| compound | system | functional | remark | energy of segregation from the same kind of site in bulk Al₃Sc to the most stable site (negative if bound) [eV] |
|---|---|---|---|---|
| L1₂ Al₃Sc Σ11 (113)[11̄0] symmetric tilt grain boundary with Ta replacing Al | solute coverage of 0.9 nm⁻² | RPBE | not checked against measurements | -0.24 |